When SrAu2Ge2 (I4/mmm) is measured, the density is 9.89 g/cm³ (ThCr2Si2 type, X-ray density, X-ray diffraction). DFT (PBE) predicts that strontium gold germanide (SrAu2Ge2) (space group No. 139) has a volumetric mass density of 9.40 g/cc, an energy relative to competing phases of -31 meV/atom, a cohesion energy of 3.53 eV/atom and a DOS(EF) of 0.33 per eV per atom. DFT (r2SCAN) gives cobalt zinc germanide (Co4Zn5Ge3) (space group No. 99) (remark: the magnetic order is undecided) a largest site-resolved magnetic moment of 0.26 μ_B, a magnetisation μ0M of 0.00 T, a spin polarization ratio at the Fermi energy (absolute value) of 0.0 % and a FM stabilisation energy against the most favourable competing order of -0.3 meV per magnetic atom. VASP (PBEsol, Makov-Payne) predicts that Sn in Al31Ga16B1N48 has a (+/−) transition level depth of -0.206 eV, a U value of the defect of 0.510 eV and a Franck-Condon ionization energy of 0.768 eV. DFT (r2SCAN) predicts that Ge2PPd6 (space group No. 174) has a magnetic moment per atom of 0.00 Bohr magnetons per atom. DFT (r2SCAN) predicts that HfO2: monoclinic HfO2 with 3 O added, in charge state −2, structure 2a8e43 has a total energy change from the initial state of -0.68 eV. r2SCAN+rVV10 gives BaFSbSe2 (space group No. 2) a formation energy from the elements of -1.94 eV/atom. DFT (r2SCAN) gives a (110)-oriented surface of Ta2Os intermetallic (space group No. 139) a surface energy γ of 2.78 J m⁻². PBE segregation energy in McLean's isotherm gives 25 nm-grained silver with Σ5(310) coincidence site lattice boundaries and an addition of 0.15% indium a solute retained in the grain interiors of 0.071 at%.